Calculated properties

As2 F9 Tl3 [P-3m1, trigonal]
functional: r²SCAN shifted to the HSE06 gap with spin–orbit coupling
real part of the refractive index at 589 nm with the electric field perpendicular to c: 1.83
RI at 589 nm (along c): 1.79

orthorhombic K2SO4
functional: r²SCAN
valence-band separation Ev1 − Ev2: 0.00 eV